amorphous phase of InGaZnO4 (270 K/ps quench), O atom (neighbours Ga at 1.89 Å (which has 4 O), In at 2.15 Å (6 O), In at 2.30 Å (5 O), In at 2.37 Å (4 O); 2.45 Å from the defect) at interstitial H (charge -1; as H on metal; nearest metals In at 1.9 Å, In at 1.9 Å, Zn at 2.9 Å, Ga at 3.1 Å and Zn at 3.7 Å) by LAK on r²SCAN geometries (remark: such values missed their lab check; a learned potential made the glass; usually not the lowest form at this charge) => quadrupole coupling C_Q of ¹⁷O -1.56 MHz, field-gradient asymmetry η 0.85